First-principles data

We ran r2SCAN+rVV10 on InAlSnO4 in Pc and found that its ΔEf is -2.23 eV atom⁻¹. We ran r2SCAN+rVV10 on Sc₄As₂S₃ in Immm, No. 71 and found that its V/N is 20.9 Å3/atom. When AgCu₂SbO₄ in Amm2, No. 38 is calculated with r2SCAN+rVV10, the V/N is 13.7 Å3/atom. We ran r2SCAN+rVV10 on Sb2Se2S in P-3m1 and found that its magnetic moment is 0.00 μB/atom. When AgSn₂Bi₃ in P4/mmm, No. 123 is calculated with r2SCAN+rVV10, the density is 8.97 g/cm³, the energy above the lowest-energy combination of other phases is 184 meV atom⁻¹, the E_coh per atom is 2.77 eV atom⁻¹ and the density of states at the Fermi level is 0.49 per eV per atom. When ordered Co₂Ge₀.₅Si₀.₅ in Pbam, No. 55 is calculated with PBEsol, the maximum local magnetic moment is 0.87 Bohr magnetons, the saturation magnetic polarisation Js is 0.27 T, the spin polarization ratio at the Fermi energy (absolute value) is 1 % and the lowest energy among non-FM spin configurations, referenced to FM is 7 meV per magnetic atom. We ran PBEsol on VSn₂ in Fddd, No. 70 and found that its shear modulus G is 58 GPa and its modulus of elasticity in tension is 148 GPa. We ran r2SCAN+rVV10 on the (111) surface of Y₈CoRhPd₆Sb₈ in F4̄3m, No. 216 and found that its specific surface energy is 1.61 J/m². We ran r2SCAN+DMFT at 600 K with a fixed double counting, paramagnetic on Zr4MnRuO in F-43m (double counting: fixed, bands: r2scan, kelvin: 600) and found that its DMFT spectral gap in the paramagnetic state is 0.0 eV, its DMFT mass enhancement is 1.38, its Sommerfeld coefficient γ per formula unit from DMFT is 12.2 mJ/(mol K²), its long-lived local magnetic moment (DMFT) is 0.89 Bohr magnetons and its DMFT local moment μ_loc (instantaneous) is 2.36 Bohr magnetons. We ran r2SCAN+rVV10 on Zn3CoTe5 in P3 and found that its ΔEf is -0.38 eV atom⁻¹. When CaZnSn2 in P21 is calculated with r2SCAN, the ΔEf is -0.38 eV atom⁻¹. When BaH2 in P63/mmc is calculated with r2SCAN, the ΔEf is -0.62 eV atom⁻¹. In the lab, BaH2 (Pnma) shows a formation enthalpy of -40.9 kcal/mol (298 K). We ran HSE06 on Ag₂RuCO₂F₆ in P1̄, No. 2 and found that its calculated direct gap Eg^dir is 2.35 eV. When ScZnPS in P3m1 is calculated with derived from r2SCAN and from the RPA on formation and cohesion (on r2SCAN's orbitals), the volumetric heat of formation (RPA, exothermic positive) is 10.69 kJ/cm³. When Sc₃O₄ in Fd3̄m, No. 227 is calculated with r2SCAN, the calculated band-gap energy is 0.00 eV. When ThSeS in Pnma, No. 62 is calculated with r2SCAN, the calculated direct gap Eg^dir is 0.87 eV.